1. monoclinic Al₄SnSe₇ [Pc], Se on the Sn site: HSE06 hybrid DFT (remark: further charges may be stable) transition level (2-/4-) above Ev 2.59 eV, transition level (2-/4-) below Ec 0.62 eV
2. orthorhombic Lu₂WO₆ [P2₁2₁2₁], Mn substitutional on W: HSE06 hybrid DFT (remark: further charges may be stable) donor level (+/0) above Ev 0.45 eV, donor level (+/0) below Ec 4.51 eV, acceptor level (0/-) above Ev 1.02 eV, acceptor level (0/-) below Ec 3.95 eV, double acceptor level (-/2-) above Ev 1.87 eV, double acceptor level (-/2-) below Ec 3.10 eV
3. orthorhombic BiO(IO₃) [Pca2₁], Bi self-interstitial: r2SCAN+rVV10 with HSE06 band edges transition level (3+/+) above Ev 1.79 eV, transition level (3+/+) below Ec 1.75 eV, transition level (+/-) above Ev 1.88 eV, transition level (+/-) below Ec 1.67 eV
4. rhombohedral KPt₂S₃ [R3̄m], H interstitial: HSE06 hybrid DFT donor level (+/0) above Ev 0.76 eV, donor level (+/0) below Ec 1.35 eV, acceptor level (0/-) above Ev 1.58 eV, acceptor level (0/-) below Ec 0.53 eV
5. orthorhombic SiP [Cmc21], P vacancy, site 4a at 0 0.11 0.35: HSE06 hybrid DFT donor level (+/0) above Ev 0.28 eV, donor level (+/0) below Ec 1.60 eV, acceptor level (0/-) above Ev 0.68 eV, acceptor level (0/-) below Ec 1.19 eV
6. cubic ordered Cd₀.₇₅Zn₀.₂₅Te [P4̄3m], Li substitutional on Zn: DD-RSH-CAM acceptor level (0/-) above Ev 0.08 eV, acceptor level (0/-) below Ec 2.04 eV
7. monoclinic Sr₅Ga₆O₁₄ [P2₁/c], Ga vacancy, 4e site (0.39, 0.06, 0.21): HSE06 hybrid DFT triple donor level (3+/2+) above Ev 0.55 eV, triple donor level (3+/2+) below Ec 4.21 eV, double donor level (2+/+) above Ev 0.72 eV, double donor level (2+/+) below Ec 4.04 eV, transition level (+/-) above Ev 1.67 eV, transition level (+/-) below Ec 3.10 eV
8. Na₂MgSi₅O₁₂ clinopyroxene, Na vacancy, 2e site (0, 0.05, 0.25): r2SCAN with HSE06 band edges (remark: further charges may be stable) acceptor level (0/-) above Ev 1.80 eV, acceptor level (0/-) below Ec 5.20 eV
9. monoclinic Cu₂TiSe₃ [C2/m], Cu on the Ti site: r2SCAN with HSE06 band edges (remark: further charges may be stable) double acceptor level (-/2-) above Ev 0.69 eV, double acceptor level (-/2-) below Ec 0.15 eV
10. 2H-WSe₂ [P6₃/mmc], W vacancy neighboring a Nb substitutional on W: r2SCAN meta-GGA (remark: at or just beyond a band edge in HSE06) donor level (+/0) above Ev -0.23 eV
11. monoclinic Ga₂O₃, Ti substitutional on Ga neighboring a Hf substitutional on Ga: r2SCAN meta-GGA double donor level (2+/+) above Ev 2.60 eV
12. quartz (SiO₂) [P3₂21], C substitutional on Si neighboring a C substitutional on Si: r2SCAN meta-GGA (remark: C_Si–C_Si(0) may not be converged) donor level (+/0) above Ev 1.81 eV
13. zinc-blende GaAs [F4̄3m], Mg substitutional on Ga neighboring As on the Ga site: r2SCAN meta-GGA donor level (+/0) above Ev 0.45 eV, acceptor level (0/-) above Ev 0.84 eV
14. Er3CuSnS7 [P63], Er on Sn's site: DD-RSH-CAM (remark: further charges may be stable; 4f levels left out) acceptor level (0/-) above Ev 0.97 eV, acceptor level (0/-) below Ec 1.91 eV
15. trigonal Li₂Pt(IO₃)₆ [P3], H interstitial: r2SCAN with HSE06 band edges (remark: further charges may be stable) donor level (+/0) above Ev 2.31 eV, donor level (+/0) below Ec 1.23 eV
16. TiO₂(B) [C2/m], H interstitial: HSE06 hybrid DFT (remark: further charges may be stable) donor level (+/0) above Ev 3.95 eV, donor level (+/0) below Ec 0.43 eV